We ran PBEsol on the (110) surface plane of Hf2RhZn (P4/mmm, No. 123) (11.6 Å thick layer) and found that its density of electronic states g(E) within roughly 0.2 eV on either side of the Fermi level is 0.844 states/eV per atom. When the (10-10) surface plane of HfNi3Ge2 (P63/mmc, No. 194) (3.5 Å thick layer) is calculated with GAM, the density of electronic states g(E) within roughly 0.2 eV on either side of the Fermi level is 1.024 states/eV per atom. We ran BEEF-vdW on the (10-11) surface of FeCo4 (P-3m1) (8.5 Å film) and found that its density of electronic states g(E) within roughly 0.2 eV on either side of the Fermi level is 1.005 states/eV per atom, its spin polarisation near the Fermi level is -71.75 % and its largest on-site spin moment is 2.752 Bohr magnetons. When Cu6Al (R-3m) is calculated with HSE06, the density of electronic states g(E) within roughly 0.2 eV on either side of the Fermi level is 0.233 states/eV per atom. When the (101) surface of Nb2Rh (I4/mcm) (8.0 Å film) is calculated with r2SCAN, the density of electronic states g(E) within roughly 0.2 eV on either side of the Fermi level is 1.133 states/eV per atom. We ran HSE12s on the (100) surface of B19 TiAu (Pmma) (18.4 Å film) (remark: doubtful: the cells may be in different spin or electronic states, so their differences needn't come from the stated change) and found that its density of electronic states g(E) within roughly 0.2 eV on either side of the Fermi level is 0.536 states/eV per atom, its spin polarisation near the Fermi level is 4.18 % and its largest on-site spin moment is 1.663 Bohr magnetons. When the (100) surface of LaRhNiSi2 (I-4m2) (8.1 Å film) is calculated with PBEsol, the density of electronic states g(E) within roughly 0.2 eV on either side of the Fermi level is 0.528 states/eV per atom. We ran r2SCAN on the (110) surface plane of MgNb2Rh3 (P4/mmm, No. 123) (8.2 Å thick layer) and found that its density of electronic states g(E) within roughly 0.2 eV on either side of the Fermi level is 0.785 states/eV per atom. We ran PBEsol on the (110) surface plane of MgZrPdAg (F-43m, No. 216) (4.6 Å thick layer) and found that its density of electronic states g(E) within roughly 0.2 eV on either side of the Fermi level is 0.997 states/eV per atom. We ran HSE06 on the (101) surface of Sr4Mg3 (I4/mmm) (8.1 Å film) and found that its density of electronic states g(E) within roughly 0.2 eV on either side of the Fermi level is 0.797 states/eV per atom. When the (001) surface plane of A15 elemental iron (11.6 Å thick layer) is calculated with HSE06, the density of electronic states g(E) within roughly 0.2 eV on either side of the Fermi level is 0.363 states/eV per atom, the spin polarisation near the Fermi level is -41.71 % and the largest on-site spin moment is 3.193 Bohr magnetons. When the (11-20) surface plane of Sc4IrCoNi2 (R-3m, No. 166) (6.6 Å thick layer) is calculated with HSE06, the density of electronic states g(E) within roughly 0.2 eV on either side of the Fermi level is 0.544 states/eV per atom. We ran HSE06 on the (100) surface of HfPtPd2 (I4/mmm) (5.9 Å film) and found that its density of electronic states g(E) within roughly 0.2 eV on either side of the Fermi level is 0.337 states/eV per atom. When the (001) surface plane of HfGaAl (P4/nmm, No. 129) (20.9 Å thick layer) is calculated with HSE06, the density of electronic states g(E) within roughly 0.2 eV on either side of the Fermi level is 0.366 states/eV per atom. We ran HSE06 on the (11-20) surface plane of Ba2Ga3Si (P-6m2, No. 187) (4.3 Å thick layer) and found that its density of electronic states g(E) within roughly 0.2 eV on either side of the Fermi level is 0.600 states/eV per atom. When the (010) surface plane of Sc2WBiO8 (Cmmm, No. 65) (6.9 Å thick layer) is calculated with r2SCAN+rVV10, the density of electronic states g(E) within roughly 0.2 eV on either side of the Fermi level is 0.137 states/eV per atom.